Computed values

- PtSiCSn (P3m1): rev-vdW-DF2 density of states within about 0.2 eV of the Fermi level 0.289 states/eV per atom
- cubic SrTiO3 (Pm-3m), +1.5% shear strain between [110] and [001]: DFT (PBEsol) (remark: doubtful) lowest optical phonon at the zone centre (negative if imaginary) -83.66 cm⁻¹
- AlCoMnNb (F4̄3m), under biaxial strain of -1.5% in the (001) plane: PBEsol0 (remark: doubtful: the step to a band edge, which was taken from another method's bands, may not hold here) theoretical band gap 1.75 eV
- AsNiV₄ (P4/mcc): DFT (PBE) largest spin moment on one atom 0.000 μB